HSE06 on r²SCAN geometries run on low-density amorphous InGaZnO4 (5.24 g/cm³), In atom (neighbours O at 2.03, 2.03, 2.13, 2.14 and 2.63 Å; nearest metal In at 3.36 Å; 5.6 Å from the defect) at an O vacancy holding one H (charge 0; as H on metal; the missing O was bonded to 2 Ga and 1 Zn; nearest metals Ga at 1.8 Å, Ga at 1.8 Å, In at 3.0 Å, Zn at 3.1 Å and Zn at 4.0 Å) (remark: not checked against measurements; a learned potential made the glass; this method's Ga and In couplings were 30 to 70% too small in two measured radicals; the isotropic part lacks core polarization; this form is never the stable one in HSE06) finished: isotropic ¹¹⁵In HFCC = 37.1 MHz, ¹¹⁵In hyperfine coupling tensor principal component (smallest in magnitude) = 35.8 MHz, second-strongest principal hyperfine coupling to the indium-115 nucleus = 36.5 MHz, ¹¹⁵In A-tensor principal value (largest by absolute value) = 38.9 MHz